Q: What does TASK on r2SCAN+rVV10 geometries give for a shorted FeCAP made of (001)-oriented Pca21 HfO2 and (0001)-oriented, zirconium-terminated ZrB2 electrodes (8 cation layers thick, AlB2-type ZrB2 strained to match the film, abrupt interfaces, single domain, polarization referenced to cubic fluorite) (remark: not checked against measurements)?
A: The out-of-plane electric field E_film (negative if opposed to the polarization P) is -3.9 MV/cm.

Task: estimate the RPBE at r2SCAN's lattice result for a H_i-S_C pair in carbon (Fd-3m) (Cs-symmetric defect, net charge -1).
Answer: H-S bond distance at the defect site 1.291 angstrom

Task: estimate the RPBE ΔSCF on r2SCAN+rVV10 geometries result for a C atom (bonded to 2 H, N and C; one of 4 alike) of intact adsorbed Zr(NEtMe)4 on bare cubic TaN(100), distorted (coverage 0.65 per nm²) (remark: not checked against measurements; the thin slab distorts; the surface is metastable, as it has a lower form; the slab is probably too thin, so it may be 0.4 eV off; the hole is probably overscreened in this small cell).
Answer: core-level C 1s binding-energy shift (relative to C bonded to 2 H, N and C in gaseous Zr(NEtMe)4, after adding the adsorbate-free surface's work function) -1.09 eV

Task: estimate the LAK on r2SCAN geometries result for an In atom (with a share of the trapped electrons; neighbours O at 2.10, 2.19, 2.21, 2.34 and 2.50 Å; nearest metal In at 2.74 Å; 2.72 Å from the defect) at interstitial H (charge -1; as a hydroxyl; nearest metals In at 2.6 Å, In at 2.7 Å, In at 2.7 Å, In at 3.0 Å and In at 3.1 Å) in amorphous 4:1:1 indium-gallium-zinc oxide (remark: such values missed their lab check, which had only other elements; a learned potential made the glass; it may ionize in a larger cell; metals trap two of the electrons, and in HSE06 such forms are almost never as stable as charge +1; the sign means little, as η is near 1).
Answer: nuclear quadrupole interaction constant C_Q(¹¹⁵In) 318 MHz and ηQ 0.98

Q: What does r2SCAN+rVV10 give for a single Pt adatom at a close-packed step of Al(100) (remark: this method missed its lab check on metal adatoms; one such structure, met by chance)?
A: The adsorption energy of the atom from vacuum, after it has incorporated into or reconstructed the surface is -7.598 eV.

Task: estimate the TASK result for an O vacancy with added H near the interface of amorphous ZrO2 on amorphous Al2O3 (0.6 Å into the amorphous ZrO2 from interface 1) (remark: one site in one model; shallow levels aren't counted; the passivant doesn't stay bonded at the defect; a nearby site is lower; a lower state of another sort isn't counted; includes a wider rearrangement of the stack; its depth differs with its charge).
Answer: stable charge state at the VBM of amorphous ZrO2 3 e and most stable charge state when EF lies at the CBM of a-ZrO2 -1 e

Q: What does rev-vdW-DF2 give for an ordered monolayer of the alkene C13H27N (Si-H* + R-CH=CH2 → Si-CH2CH2R*, R = 11-aminoundecyl) on (111) face of Si with one Si–H bond per top-layer atom (2-molecule cell, 5.21 molecules/nm²) (remark: this kind of calculation missed its lab check; such tilts were far too large)?
A: The average angle between the molecular tails and the surface normal is 39 deg.

Q: What does one-shot HSE06 on r2SCAN+rVV10 orbitals and geometries give for an isolated slab with 5 metal-atom layers built from bulk non-polar Pbcn HfO2 in the (111) orientation (orientation referred to a 4.9 Å × 5.7 Å × 5.2 Å cell, in-plane strain εxx = εyy = -1.5%, uncovered faces) (remark: this method missed its lab check; it may have no barrier to the lower form; only metastable; the k-mesh can miss a band edge)?
A: The bulk-referenced ionization potential on the side with the higher vacuum level is 8.43 eV and the ionization energy from the bulk VBM at the surface with the lower vacuum level is 8.29 eV.

Task: estimate the ωB97M-V/SMD//B3LYP-D4 result for the first transition state in the aqueous cleavage of the Si-Ge bond of SiH2(GeH3)-GeH3 (a cluster model of SiGe) by HF2⁻ (2 further explicit waters, etchant at 1 mol/L, associative path; at this point: Si-F forms).
Answer: Wiberg bond order between the central Si and the leaving Ge 0.98, IAO partial charge of the central Si 0.49 e, net atomic charge of the leaving Ge from IAO population analysis 0.20 e and Wiberg bond index of the forming Si–F bond 0.19

Q: What does r2SCAN on HSE06 geometries give for Re_Ti in tetragonal strontium titanium trioxide (charge +2, spin 1/2, about C1 symmetry, nucleus: O with 1 Re at 1.91 Å, 1 Ti at 2.09 Å and 2 Sr at 2.73 Å, 1.91 Å from the atom with the most spin, mean of 2 alike) (remark: some of the distortion may be the host's own; in a test radical the isotropic part was over 25% off the all-electron value)?
A: The Fermi contact hyperfine coupling a_iso of ¹⁷O is -8.92 MHz and the ¹⁷O anisotropic hfi parameter (A∥ − a)/2 is -12.1 MHz.

Q: What does DFT (r2SCAN) give for a Ga atom (neighbours O at 1.78, 1.83 and 1.88 Å; H at 2.08 Å; nearest metal In at 2.72 Å; 2.08 Å from the defect) at an O vacancy holding one H (charge 0; as H on metal; the missing O was bonded to 2 In and 1 Ga; nearest metals In at 2.0 Å, In at 2.1 Å, Ga at 2.2 Å, Ga at 3.4 Å and In at 3.5 Å) in InGaZnO4 quenched into the amorphous state at 270 K ps⁻¹ (remark: a learned potential made the glass; the structure isn't a minimum in HSE06; this form is never the stable one in HSE06)?
A: The integrated s spin density within the atom's PAW sphere is 0.025 electrons, the np↑ − np↓ within the atomic PAW sphere is 0.043 electrons and the d-projected spin population within the atomic PAW sphere is 0.016 electrons.

Q: What does rev-vdW-DF2//r2SCAN+rVV10 give for the reaction Cu(dmpe)* + 2 Cl* → Cu vacancy + CuCl2(dmpe)(g) (dmpe = 1,2-bis(dimethylphosphino)ethane) at a top Cu atom (originally bonded to 4 Cl) on CuCl2 (001) surface (A = 1.67 nm² per surface cell) (remark: not checked against measurements; a lower magnetic state may exist; a state may be metastable; its electronic state is in doubt)?
A: The etch product desorption energy is 2.84 eV.

Task: estimate the LC-ωPBE-D3(BJ)/SMD//B3LYP-D4 result for aqueous acid hydrolysis of the Si-H bond of Si(SiH3)F2-H, a cluster model of silicon, with H3O⁺ (3 additional explicit H₂O, etchant at 1 mol L⁻¹, associative reaction path) (remark: this method missed its lab check; probably too high, as the hydronium must stay beside the bond).
Answer: Gibbs free energy barrier at 25 °C (largest rise from the reactants or any preceding minimum) 101.5 kJ/mol and log10 k (Eyring, per bond, k in s⁻¹, 25 °C, 1 M etchant) -5.0

Q: What does harmonic transition-state theory on RPBE//rev-vdW-DF2 give for Co(PF3)2* dissociation into Co(PF3)* and PF3* on the Co/Si-terminated CoSi2(110) surface?
A: The 200 °C forward rate constant, log10(k/s⁻¹) is 8.0, the 300 °C forward rate constant, log10(k/s⁻¹) is 8.9, the 400 °C forward rate constant, log10(k/s⁻¹) is 9.5 and the log10 of the backward rate constant in site⁻¹ s⁻¹ at 300 °C and unit coverages is -5.4.

Q: What does PBEsol on HSE06 geometries give for a Si_Al-Hf_Al pair in α-aluminum(III) oxide (R-3c) (charge +1, spin 1/2, about C3 symmetry, nucleus: Al with 6 O at 1.81 to 2.01 Å, 3.8 Å from the atom with the most spin, mean of 3 alike) (remark: this charge is never the stable one)?
A: The spin density integrated over the atom's Voronoi cell is 0.004 electrons.

Q: What does r2SCAN ΔSCF give for an In atom (with a share of the trapped electrons; neighbours O at 2.21, 2.26 and 2.31 Å; nearest metal Zn at 2.75 Å; 1.64 Å from the defect) at an O vacancy holding one H (charge -1; as H on metal; the missing O was bonded to 1 In, 1 Ga and 1 Zn; nearest metals In at 1.6 Å, Zn at 1.9 Å, Ga at 2.1 Å, Ga at 3.1 Å and Ga at 3.3 Å) in amorphous 1:2:1 indium-gallium-zinc oxide (remark: not checked against measurements; a learned potential made the glass; it may ionize in a larger cell; metals trap two of the electrons, and in HSE06 such forms are almost never as stable as charge +1; includes a lasting rearrangement of the glass; without the cell's charged background, about 0.2 eV higher per unit of positive charge)?
A: The In 3d binding energy relative to the average for indium in the defect-free film is -0.58 eV.

Task: estimate the harmonic transition-state theory on optB88-vdW//rev-vdW-DF2 result for the reaction AlCl3* → AlCl2* + Cl* on Al-terminated Al3Ti(110) precovered with 6.4 I per nm² (1.4 nm² cell) (remark: the same calculation in rev-vdW-DF2 missed its lab check on clean surfaces' barriers; the layer has a lower arrangement that the search missed; the saddle has no imaginary mode on a rigid slab; getting through the layer probably has a higher barrier; the saddle is mainly another motion than the bond's breaking; may be too fast, as any rise to the separated fragments isn't counted).
Answer: base-10 logarithm of the reaction probability per incident gas molecule at 300 °C, if not blocked by the layer -11.2

Task: estimate the HSE06 on r2SCAN+rVV10 geometries result for the polar Pca2₁ phase of HfO2 with 6.25 cat.% Sr and 6.25 cat.% Mo (σ = 0, one Hf28Sr2Mo2O64 SQS supercell, coherent polarization reversal with polar/spacer layer exchange) (remark: not checked against measurements).
Answer: activation barrier for ferroelectric switching 23.0 meV per formula unit

Q: What does DFT (r2SCAN) give for aluminium nitride (F-43m) ((111)[11-2] shear loading, all other σij = 0)?
A: The relative volume change at 21% shear strain is -1.8 %, the relative volume change at 24.5% shear strain is -2.5 %, the relative volume change at 28% shear strain is -3.3 %, the relative volume change at 31.5% shear strain is -4.2 %, the relative volume change at 35% shear strain is -5.2 % and the relative volume change at 38.5% shear strain is -6.4 %.

Task: estimate the r2SCAN on HSE06 geometries result for Nb_Zr in monoclinic zirconium(IV) oxide (charge 0, spin 1/2, about C1 symmetry, nucleus: Zr with 7 O at 2.04 to 2.28 Å, 3.32 Å from the atom with the most spin) (remark: not checked against measurements).
Answer: ⁹¹Zr quadrupole coupling constant CQ -22.6 MHz

Task: estimate the binary-encounter-Bethe (BEB) theory on G0W0 levels//ωB97X-D3(BJ) result for gaseous Hf(OH)2 (name: dihydroxohafnium) (remark: not checked against measurements).
Answer: peak value of the total electron ionisation cross-section Q_ion 9.87 Å² and incident electron energy at maximum ionization cross section 68 eV

Task: estimate the DFT-PBEsol result for the band of the bend of OH bonded to three Ru (mixed with the antisymmetric Ru-O stretch of OH bonded to three Ru; 2 modes per cell) at the reacting site after the step H2O → OH* + H* (H2O dissociates at a bond to H) on uncovered (0001) face of ruthenium (A_cell = 1.0 nm²) (remark: such values missed their lab check in r2SCAN+rVV10; the product may have lower forms).
Answer: intensity-weighted harmonic frequency ΣI_iω_i/ΣI_i 473 1/cm

Task: estimate the RPBE on rescaled rev-vdW-DF2 geometries result for inward transport of O at the Si-terminated hexagonal MoSi2(10-11) surface (oxygen at 1.4 atoms per nm², moving from its lowest energy minimum at depths up to 2.15 Å to its lowest at depths of 2.15 to 4.3 Å) (remark: not checked against measurements; a host atom moved far off its site; not the effective barrier, as the route passes a lower minimum that would trap the atom).
Answer: energy of the saddle point relative to the starting site, without zero-point energy 1.30 eV

Q: What does HSE06 (partly with r2SCAN force constants) + T-matrix and Boltzmann transport give for interstitial Cr in zinc-blende GeSi (F-43m) (ordered model, charge +1, 5 unpaired electrons, no free-carrier scattering, 1e20 defects/cm³, 300 K, relaxation-time approximation) (remark: the same calculation in r2SCAN missed its lab check on dopants that give free carriers; leaves out scattering by the defect's spin or reorientation; the real, disordered material conducts heat much less well)?
A: The phonon frequency at 50% thermal conductivity accumulation is 1.6 THz and the phonon MFP Λ at κ_cum/κL = 50% is 940 nm.